Simulation summary

ZrIn2Se3 (space group P21/m) / r2SCAN+rVV10 / area-normalized exfoliation energy 29.7 meV/Å^2 / exfoliation energy E_exf (dispersion term omitted) 12.18 meV/Å^2